Computed values

| formula | space group | case | theory | result |
|---|---|---|---|---|
| SrO3 | Aea2 | at 300 K | r2SCAN | lattice contribution to the thermal conductivity 3.0 W m⁻¹ K⁻¹; phonon thermal conductivity of the isotopically pure crystal 3.0 W m⁻¹ K⁻¹; κ_lat (grain size 100 nm) 2.4 W m⁻¹ K⁻¹; thermal diffusivity α (lattice only) 1.3 mm²/s; heat-capacity-weighted mean anharmonic linewidth relative to frequency (%) 3.5 |
| IrAuIn3 | P2 | 193Ir Mössbauer spectrum | r2SCAN | nuclear quadrupole splitting of Ir -1.49 mm/s; principal EFG component Vzz at the Ir site -8.84 ×10²¹ V/m²; η of the EFG at Ir 0.76 |
| BaOs2O8 | C2/m | - | r2SCAN+rVV10 | principal EFG component Vzz at the Os site -10.8 ×10²¹ V/m²; η of the EFG at Os 0.79 |
| MnNi3S4 | P-43m, #215 | - | r2SCAN | E-modulus 75.6 GPa; Poisson's ratio 0.23; bulk modulus (K) 47.5 GPa; A^U 0.47 |